Calculated properties

| Crystal | Space group | Theory | V/N [Å3/atom] |
|---|---|---|---|
| hexagonal Hf4B2GeZn | P-6m2 | optB88-vdW | 17 |